DFT results

According to BEEF-vdW, a slab model of the (110) surface of ThAu2In (ca. 12 Å thick, outermost gold exchanged for palladium) has a work function of 3.53 eV.

According to PBEsol, P_O (next to 1 Nb and 2 Sc) in wolframite-type ScNbO4 (P2/c, #13) (1-in-16 replacement) has a net spin moment of the cell of 1 μB and a largest spin moment on one atom of 0.321 μB.

According to r2SCAN, CrIr5 (P4/mmm, #123) has a volume of 13.8 Å³/atom.

At the r2SCAN level, Bi_Pb (site 2 of 2) in LiIrPb2O6 (R3, #146) (1-in-8 replacement) shows a lattice constant a of 5.593 Å, a lattice constant c of 13.92 Å, a mean distance from the doped site to its 6 nearest neighbours of 2.347 Å and a change in volume per atom of 0.088 %.